Calculated properties

Crystal  Symmetry  System  Functional  Remark  γ_surf [J m⁻²]  experiment
HfZrC2(11-20) slab  R-3m  thickness t = 5.0 Å  LDA  doubtful: it includes the strain energy of another functional's geometry  4.02  -
CaF2-type cobalt disilicide(111) slab  -  thickness t = 6.1 Å  PBEsol  -  1.67  -
wurtzite aluminium antimonide(11-20) slab  -  thickness t = 4.4 Å  MACE-MPA-0 (machine-learned potential)  -  0.44  -
Ag2CuSn  Pmn21  (100) surface, 6.9 Å film  PBE  doubtful: it includes the strain energy of another functional's geometry  0.62  -
Li2LuCl5  I4/m  (100) surface, 4.0 Å film  RPBE  doubtful: it includes the strain energy of another functional's geometry  0.40  -
MnPdTe2(10-10) slab  P-3m1  thickness t = 14.3 Å  LDA  doubtful: it includes the strain energy of another functional's geometry  0.67  -
sapphire (aluminium oxide)  -  (0001) slab, thickness t = 4.3 Å  SevenNet-l3i5 (machine-learned potential)  -  1.64  Al2O3 (R-3c): mean surface energy = 1 J/m² (from equilibrium with liquid nickel, sessile drop)
Y2ScInN4(100) slab  I-4m2  thickness t = 12.0 Å  MACE-MPA-0 (machine-learned potential)  -  0.93  -
fcc platinum(110) slab  -  thickness t = 5.6 Å  r²SCAN  doubtful: it includes the strain energy of another functional's geometry  2.10  Pt (Fm-3m): mean surface energy = 2.28 J/m² (solid at melting point)
Cd5S4Se(11-20) slab  R3m  thickness t = 8.5 Å  Stillinger-Weber (force field)  -  0.88  -
AuAgAl(11-20) slab  R3m  thickness t = 5.9 Å  MACE-MPA-0 (machine-learned potential)  -  0.81  -
half-Heusler lithium zinc nitride(110) slab  -  thickness t = 8.7 Å  PET-MAD-S 1.6 (machine-learned potential)  -  1.16  -